At the harmonic transition-state theory on r²SCAN+rVV10//rev-vdW-DF2 level, the reaction Ni(tmeda)(C2H4)Cl* → Ni(tmeda)Cl* + C2H4* on Al-terminated NiAl(100) (tmeda: tetramethylethylenediamine) (remark: the same calculation in rev-vdW-DF2 missed its lab check on barriers; an earlier saddle may be higher; further bonds break past the saddle) shows a log10 of the backward rate constant in s⁻¹ (300 °C, per site at unit coverages) of -3.7. According to harmonic transition-state theory on optB88-vdW//rev-vdW-DF2, the reaction Ir(EtCp)(chd)* → Ir(cyclo[C(CH2CH2)CHCHCHCH])(chd)* + H* on Ir(100) (chd: 1,3-cyclohexadiene) (remark: the same calculation in rev-vdW-DF2 missed its lab check on barriers; an adsorbate's ring lies on the surface, and has nearly left its metal) has a log10 of the backward rate constant in s⁻¹ (300 °C, per site at unit coverages) of -26.1. According to harmonic transition-state theory on rev-vdW-DF2, the decomposition of surface-bound H2O to surface-bound OH and H on Mo(110) with 8.9 coadsorbed Cl atoms per nm² (simulation cell of 1.12 nm² in the surface plane) (remark: this method missed its lab check on clean surfaces' barriers; the layer rearranges into a higher form than its reference, and a lower one may exist; the barrier may be too high, as the path starts above the reactants' lowest state) has a log10 of the backward rate constant in s⁻¹ (300 °C, per site at unit coverages) of -0.9. At the harmonic transition-state theory on RPBE//rev-vdW-DF2 level, SiH4(a) → SiH3(a) + H(a) on Rh(111) precovered with 1.3 hexafluoroacetylacetonato ligands/nm² (1.57 nm² cell, hfac: hexafluoroacetylacetonate) (remark: no saddle, as the path falls straight to the products; further bonds break past the saddle) shows a log10 of the backward rate constant in s⁻¹ (300 °C, per site at unit coverages) of -3.2 and a log10 of the reaction probability per collision from the gas (300 °C, if the layer doesn't block it) of -1.4. According to harmonic transition-state theory on rev-vdW-DF2, the reaction SiH2I2* → SiH2I* + I* on Si-terminated CoSi2(111) precovered with 3.4 (EtCp) per nm² (simulation cell of 1.49 nm² in the surface plane) (remark: this method missed its lab check on clean surfaces' barriers; the layer rearranges into a higher form than its reference, and a lower one may exist; the layer has a lower arrangement that the search missed; a lower path may have been missed; no saddle, and the path may rise further) has a log10 of the backward rate constant in s⁻¹ (300 °C, per site at unit coverages) of -11.2. According to harmonic transition-state theory on r²SCAN+rVV10//rev-vdW-DF2, SiHCl3* dissociating to SiHCl2* and Cl* on δ-Ni2Si(100) (b < a < c), Ni-terminated and precovered with 22.9 Ni/nm² (simulation cell of 1.05 nm² in the surface plane) (remark: the same calculation in rev-vdW-DF2 missed its lab check on clean surfaces' barriers; may include the slab's own magnetism; the saddle is mainly another motion than the bond's breaking) has a log10 of the backward rate constant in s⁻¹ (300 °C, per site at unit coverages) of -12.3 and a log10 of the reaction probability per collision from the gas (300 °C) of 0.0. At the harmonic transition-state theory on rev-vdW-DF2 level, the reaction Ru(cymene)(chd)* → Ru(cyclo[CH2CHCHCHCHCH])(cymene)* + H* on Ru(0001) (chd: 1,3-cyclohexadiene, cymene: p-cymene) (remark: this method missed its lab check on barriers; an adsorbate's ring lies on the surface, and has nearly left its metal) shows a log10 of the backward rate constant in s⁻¹ (300 °C, per site at unit coverages) of -16.7.